r2SCAN+rVV10 predicts that MgPd2Te6 in R-3, No. 148 has a bulk modulus of 52 GPa.

DFT-PBEsol gives Ti7S8 in Amm2 a bulk modulus of 120 GPa.